{"formula": "double perovskite strontium aluminum tantalate", "sg": "Fm-3m, cubic", "case": "point defect Pd_Ta, site fraction 1/4", "xc": "PBEsol", "substitution energy [eV]": 10.91}